DFT results

According to self-consistent phonons (a learned potential corrected by r²SCAN, on DFT's structure as the potential relaxed it when warm), chalcopyrite CuInS2 (I-42d) has a dynamical stabilization temperature (SCPH, r2SCAN-corrected potential) of 0.0 K, a degree of anharmonicity σ at room temperature from SCPH with a machine-learned potential corrected to r2SCAN, neglecting zero-point vibrations of 0.27, a SCPH static frequency of the lowest cell-doubling phonon at room temperature with an r2SCAN-corrected MLIP of 50 1/cm, a static-limit frequency of the softest q = 0 optical phonon at room temperature from SCPH with a machine-learned force field corrected to r²SCAN of 67 1/cm, a static ω of the lowest optical phonon at Γ (if polar, T = 300 K, SCPH, r²SCAN-corrected ML potential) of 67 1/cm and a minimum static SCPH frequency in the supercell at room temperature with a machine-learned potential corrected to r2SCAN of 34 1/cm.